{"formula": "monoclinic HfO2", "sg": "P21/c", "case": "Ru on Hf's site, charge -3, spin 1/2, about C1 symmetry, nucleus: Ru with 4 O at 2.02 to 2.13 Å and 1 Hf at 2.67 Å, part of the defect and with the most spin", "xc": "r2SCAN on HSE06 geometries", "remark": "transition-metal guests' couplings missed their lab check; this charge is never the stable one; the orbital term is left out, and may be large", "¹⁰¹Ru Fermi-contact hyperfine parameter [MHz]": -151, "axial HFC constant b for Ru-101 (A_parallel = a + 2b) [MHz]": -20.9}